Computed values

According to DFT-r2SCAN, Nd2W2C3 [C2/m] (remark: 4f moments left out) has a net magnetic moment of 0.00 μB/atom.